First-principles data

- USc6C6 (R-3, #148): r2SCAN formation energy per atom -0.42 eV atom⁻¹
- ThNi7 (P-3m1, #164): r2SCAN formation energy per atom -0.25 eV atom⁻¹
- Ni2Ir3B3 (Imm2, #44): r2SCAN formation energy per atom -0.16 eV atom⁻¹
- K2Th5Sb6 (R-3m): r2SCAN+rVV10 formation energy per atom -0.94 eV atom⁻¹
- NaBa2La2Zn12 (I4/mmm, #139): r2SCAN formation energy per atom -0.29 eV atom⁻¹
- Cu2Ta4O11 (P-1, #2): r2SCAN formation energy per atom -2.58 eV atom⁻¹
- NiPd2Te4 (P3m1, #156): vdW-DF-cx formation energy per atom -0.29 eV atom⁻¹
- La2Bi9SnO2Se7 (Cm, #8): r2SCAN formation energy per atom -0.89 eV atom⁻¹
- hexagonal Mn5Ge3: revTPSS formation energy per atom -0.21 eV atom⁻¹
- Li2Ga2TiGeO8 (P222_1, #17): r2SCAN formation energy per atom -2.35 eV atom⁻¹
- RbGa3O5 (Pmma, #51): r2SCAN formation energy per atom -2.03 eV atom⁻¹
- CaAlRhO4 (Pnma, #62): r2SCAN formation energy per atom -2.45 eV atom⁻¹
- Hf4CN2 (C2/m, #12): r2SCAN formation energy per atom -1.38 eV atom⁻¹
- Zn26PdO27 (I4/mmm): r2SCANh formation energy per atom -1.50 eV atom⁻¹
- Zr2TlC (P63/mmc): r2SCAN formation energy per atom -0.75 eV atom⁻¹
- BaSr(O2)2 (P-1): r2SCAN formation energy per atom -2.07 eV atom⁻¹
- Y2Ga2Sb (R-3m, #166): r2SCAN formation energy per atom -0.98 eV atom⁻¹
- PtReN2 (P-6m2, #187): r2SCAN formation energy per atom -0.23 eV atom⁻¹
- Zr4Tl2C3 (R-3m, #166): r2SCAN formation energy per atom -0.74 eV atom⁻¹
- Cs2MgTe2 (P4_2/mcm, #132): r2SCAN+rVV10 formation energy per atom -1.25 eV atom⁻¹
- NaSr5GeSe5 (Amm2, #38): r2SCAN formation energy per atom -1.96 eV atom⁻¹
- Al28SnC20 (R-3): r2SCAN formation energy per atom -0.14 eV atom⁻¹
- HoScSe (P4/nmm, #129): r2SCAN formation energy per atom -1.32 eV atom⁻¹
- CdInI3 (Pmma, #51): optB88-vdW formation energy per atom -0.53 eV atom⁻¹
- Al8Sb2Te9 (P2_1, #4): r2SCAN formation energy per atom -0.46 eV atom⁻¹
- RbLiCuAlSnS5 (P222_1, #17): HSE06 formation energy per atom -0.97 eV atom⁻¹
- La7TbBi7IO32 (P1): r2SCAN formation energy per atom -2.11 eV atom⁻¹
- Nb3Fe3Si2 (R-3m): r2SCAN formation energy per atom -0.37 eV atom⁻¹
- Tl8Al4Si2Te3Se11 (P1): r2SCAN+rVV10 formation energy per atom -0.62 eV atom⁻¹
- ordered Hg0.8Cd0.2Te (P3m1, #156): r2SCAN+rVV10 formation energy per atom -0.22 eV atom⁻¹
- Ti3C2Bi2 (R-3m, #166): r2SCAN+D4 formation energy per atom -0.70 eV atom⁻¹
- Th4TiN5 (Pmmn, #59): r2SCAN formation energy per atom -1.73 eV atom⁻¹